Calculations on NbAl (Cmmm) with HSE12 yield an electronic DOS in a window of about ±0.2 eV centered on the Fermi energy of 0.300 states/eV per atom and a mean carrier speed at the Fermi energy of 7.036 10⁵ m/s.

With BEEF-vdW, we obtain for RuPtCuAl₃ (Amm2) an electronic DOS in a window of about ±0.2 eV centered on the Fermi energy of 0.506 states/eV per atom.

With rev-vdW-DF2, we obtain for LaScS₂ (P4/mmm) (with the lattice vectors of LaYS₂) an electronic DOS in a window of about ±0.2 eV centered on the Fermi energy of 0.730 states/eV per atom and a mean carrier speed at the Fermi energy of 5.035 10⁵ m/s.

With r2SCAN, we obtain for CrCuTe₄ (P2/m) an electronic DOS in a window of about ±0.2 eV centered on the Fermi energy of 0.285 states/eV per atom, a spin polarization around the Fermi energy of -23.31 % and a max. atomic spin moment ms of 3.172 μ_B.